Calculated properties

We ran r²SCAN+U+rVV10 and r²SCAN+U and r²SCAN on GeO₃Ti [I4/m, tetragonal] and found that its directionally averaged high-frequency permittivity is 5.10.